| Formula | Symmetry | Case | Theory | Remark | Surface energy per unit area [J/m2] |
|---|---|---|---|---|---|
| Ca1 Mo1 O4 | I41/a, no. 88 | (001)-oriented surface, 13.8 Å thick film | PBE | doubtful: it includes the strain energy of another functional's geometry | 0.39 |
| Pd1 Pt1 Si2 | Pmn21, no. 31 | (100)-oriented surface, 5.3 Å thick film | PBEsol | - | 1.64 |
| Cu1 Ta1 | R-3m, no. 166 | (10-10)-oriented surface, 5.7 Å thick film | PBE | - | 1.85 |
| Co1 Fe2 Pt1 | Immm, no. 71 | (010)-oriented surface, 8.5 Å thick film | EAM (force field) | - | 2.33 |
| CuSn4 | Ccce | (010) surface, 6.0 Å film | PBE+D3(BJ) | doubtful: it includes the strain energy of another functional's geometry | 0.56 |
| C2 Nb1 Ta1 | R-3m, no. 166 | (10-10)-oriented surface, 5.5 Å thick film | revPBE | doubtful: it includes the strain energy of another functional's geometry | 3.03 |
| β-Ge3N4 | - | (0001)-oriented surface, 6.1 Å thick film | LDA | - | 2.32 |
| Ag1 La1 O2 | R-3m, no. 166 | (11-20)-oriented surface, 7.7 Å thick film | MACE-MPA-0 (machine-learned potential) | - | 0.71 |
| Al1 Cu2 In1 O4 | C2/m, no. 12 | (010)-oriented surface, 4.6 Å thick film | WC | doubtful: it includes the strain energy of another functional's geometry | 1.25 |
| CrB-type NbB | - | (001)-oriented surface, 6.3 Å thick film | PBEsol | - | 3.59 |
| L12 Ag3Au | Pm-3m, no. 221 | (111)-oriented surface, 7.0 Å thick film | PBE | doubtful: it includes the strain energy of another functional's geometry | 0.73 |
| In4GaP5 | Imm2 | (100) surface, 4.1 Å film | PET-MAD-S 1.6 (machine-learned potential) | - | 0.60 |
| FeB-type HfSi | - | (100)-oriented surface, 3.5 Å thick film | PW91 | doubtful: it includes the strain energy of another functional's geometry | 2.32 |
| CsCl-type CoFe | - | (110)-oriented surface, 5.9 Å thick film | PBEsol | - | 2.67 |
| half-Heusler TaFeSb | F-43m, no. 216 | (110)-oriented surface, 14.7 Å thick film | SCAN | doubtful: it includes the strain energy of another functional's geometry | 2.36 |
| L11 PtCu | R-3m | (11-20) surface, 5.5 Å film | r2SCAN | doubtful: it includes the strain energy of another functional's geometry | 2.11 |